{"formula": "SrSb2O6", "sg": "R32", "xc": "r²SCAN", "mean electron mass [m_e]": 0.45}
{"formula": "FeLa₂N₃", "sg": "Immm, No. 71", "xc": "r²SCAN", "mean electron mass [m_e]": 0.49}
{"formula": "K2FeGaTe4", "sg": "I-42m", "xc": "r2SCAN+rVV10", "mean electron mass [m_e]": 2.54}
{"formula": "3R-ZrCl₂", "xc": "r2SCAN+rVV10", "mean electron mass [m_e]": 0.86}
{"formula": "CdSiN₂", "sg": "I4̄2d, No. 122", "xc": "r²SCAN", "mean electron mass [m_e]": 0.33}
{"formula": "Al₂Mg₂Se₅", "sg": "P3̄m1, No. 164", "xc": "r²SCAN", "mean electron mass [m_e]": 0.23}
{"formula": "BaCd2P2", "sg": "P-3m1", "xc": "r2SCAN+rVV10", "mean electron mass [m_e]": 0.19}
{"formula": "InBN₂", "sg": "R3̄m, No. 166", "xc": "r²SCAN", "mean electron mass [m_e]": 0.36}
{"formula": "β-TiLi₂O₃", "sg": "C2/c, No. 15", "xc": "r2SCAN+rVV10", "mean electron mass [m_e]": 2.16}
{"formula": "Ba2Pb2Al2O7", "sg": "P-3m1", "xc": "r²SCAN", "mean electron mass [m_e]": 0.55}
{"formula": "anti-litharge CuI", "xc": "r2SCAN+rVV10", "mean electron mass [m_e]": 0.24, "experiment": "CuI (γ, zincblende, F-43m): electron mass = 0.3 m_e"}
{"formula": "Al₃InSb₄", "sg": "I4̄2m, No. 121", "xc": "r2SCAN+rVV10", "mean electron mass [m_e]": 0.35}
{"formula": "In3Se3Br", "sg": "P3m1", "xc": "r2SCAN+rVV10", "mean electron mass [m_e]": 0.17}
{"formula": "Au₂BaGeSe₄", "sg": "I222, No. 23", "xc": "r2SCAN+rVV10", "mean electron mass [m_e]": 0.47}
{"formula": "GaInTe₂", "sg": "R3m, No. 160", "xc": "r²SCAN", "mean electron mass [m_e]": 0.32}
{"formula": "LiAsTe₂", "sg": "R3̄m, No. 166", "xc": "r²SCAN", "mean electron mass [m_e]": 0.22}
{"formula": "vacancy-ordered double perovskite PdCs₂Br₆", "sg": "Fm3̄m, No. 225", "xc": "r²SCAN", "mean electron mass [m_e]": 0.57}
{"formula": "Pd₃P₂S₈", "sg": "P3̄m1, No. 164", "xc": "r²SCAN", "mean electron mass [m_e]": 1.03}
{"formula": "Mn₂Sr₂SbAsF₂", "sg": "P4mm, No. 99", "xc": "r²SCAN", "mean electron mass [m_e]": 3.19}
{"formula": "rhombohedral FeLaO₃", "xc": "r2SCAN+U", "mean electron mass [m_e]": 17.45}
{"formula": "BeCN₂", "sg": "P1, No. 1", "xc": "r2SCAN+rVV10", "mean electron mass [m_e]": 0.60}
{"formula": "TaAg₃Te₄", "sg": "P4̄3m, No. 215", "xc": "r²SCAN", "mean electron mass [m_e]": 1.18}
{"formula": "cotunnite-type SrH₂", "xc": "r2SCAN+rVV10", "mean electron mass [m_e]": 0.63}
{"formula": "NaNbS3", "sg": "Pna21", "xc": "r2SCAN+rVV10", "mean electron mass [m_e]": 0.71}
{"formula": "Ag₂SeO₃", "sg": "P31m, No. 157", "xc": "r²SCAN", "mean electron mass [m_e]": 0.65}
{"formula": "Ra2SnO4", "sg": "I4/mmm", "xc": "r²SCAN", "mean electron mass [m_e]": 0.33}
{"formula": "KNbO2", "sg": "P63/mmc", "xc": "r²SCAN", "mean electron mass [m_e]": 0.73}
{"formula": "vacancy-ordered double perovskite HfRb₂Br₆", "xc": "r2SCAN+rVV10", "mean electron mass [m_e]": 1.65}
{"formula": "IrSbTe", "sg": "P213", "xc": "r²SCAN", "mean electron mass [m_e]": 0.93}
{"formula": "In₄Te₄SeS", "sg": "Pc, No. 7", "xc": "r2SCAN+rVV10", "mean electron mass [m_e]": 0.18}
{"formula": "β-GaAgO₂", "xc": "r²SCAN", "mean electron mass [m_e]": 0.26}
{"formula": "InMnAsSe", "sg": "R3m, No. 160", "xc": "r²SCAN", "mean electron mass [m_e]": 0.12}